First-principles data

formula  symmetry  functional  formation enthalpy [eV per atom]
bismuth orthovanadate  Cmmm  DFT-PBE  -1.6